{"formula": "Cu3Nb2O8", "sg": "P-1", "xc": "PBEsol+DMFT", "remark": "not the ground state", "maximum equal-time d-shell moment [Bohr magnetons]": 0.978}
{"formula": "Co₃Si", "case": "film with its surfaces parallel to the (100) planes, around 8 angstroms thick, outermost cobalt swapped out for iron", "xc": "PBEsol+DMFT", "maximum equal-time d-shell moment [Bohr magnetons]": 2.543}
{"formula": "γ′-TiCo₃", "xc": "PBEsol+DMFT", "remark": "doubtful: differences from other cells or methods may come from unequal k-meshes, smearings or other settings", "maximum equal-time d-shell moment [Bohr magnetons]": 1.458}
{"formula": "tetragonal LuCu₂O₄", "sg": "#88", "xc": "PBEsol+DMFT", "maximum equal-time d-shell moment [Bohr magnetons]": 0.862}